compound	symmetry	functional	formation energy from the elements [eV atom⁻¹]
Zn<sub>3</sub>Ir<sub>2</sub>Ti<sub>3</sub>	P-62m	r²SCAN	-0.56
Ga<sub>2</sub>La<sub>2</sub>Ca	P4/mbm	r²SCAN	-0.55
ZnPt<sub>6</sub>Rh<sub>2</sub>	C2/m	r²SCAN	-0.15
ZnPd<sub>3</sub>Mn<sub>2</sub>	P2/m	r²SCAN	-0.55
CsPb2AlCl8	P-1	r2SCAN+rVV10	-1.74
UAc<sub>2</sub>Sr<sub>3</sub>N<sub>6</sub>	C2/m	r²SCAN	-1.29
AuAgI<sub>6</sub>	P-1	r2SCAN+rVV10	-0.07
V3Ru3Si2	R3m	r²SCAN	-0.62
CuNi<sub>3</sub>La<sub>3</sub>	Cmcm	r²SCAN	-0.25
SnCrLi<sub>2</sub>F<sub>6</sub>	P1	r2SCAN+U	-2.75
MgCuP<sub>4</sub>O<sub>12</sub>	C2/c	r2SCAN+U	-2.38
NiMgSc<sub>2</sub>	P4/mmm	r²SCAN	-0.26
Ca<sub>3</sub>LiSb<sub>2</sub>H	Pnma	r²SCAN	-1.09
ordered RhSn<sub>0.5</sub>Si<sub>0.5</sub>	Pmmn	r²SCAN	-0.70
K<sub>2</sub>U<sub>3</sub>O<sub>20</sub>I<sub>4</sub>	P-1	r²SCAN	-1.79
SiH<sub>2</sub>Cl<sub>2</sub>	Fdd2	r2SCAN+rVV10	-0.76
PdAsTe4	P2/m	r2SCAN+rVV10	-0.10
CdHoRbBr<sub>6</sub>	P-31c	r2SCAN+rVV10	-1.74
InMgSr<sub>2</sub>	Cmcm	r²SCAN	-0.36
PdTa<sub>2</sub>Se<sub>6</sub>	C2/m	r2SCAN+rVV10	-0.79
C<sub>12</sub>H<sub>12</sub>IN<sub>3</sub>O	P-1	r2SCAN+rVV10	-0.07
GaCu<sub>2</sub>Sc<sub>2</sub>	Immm	r²SCAN	-0.40
Ag<sub>2</sub>Rh<sub>2</sub>La<sub>3</sub>Si<sub>4</sub>	Immm	r²SCAN	-0.83
NaHgI	I4/mmm	r2SCAN+rVV10	-0.88